Simulation summary

GeSi7 (P-4m2) by GFN1-xTB (tight binding) => bulk modulus 83 GPa
LuCuMgAs2 (P3m1) by DFT-PBEsol (remark: doubtful: the gap is so narrow that the bands may be inverted) => hole mass (harmonic mean over directions) 0.184 m_e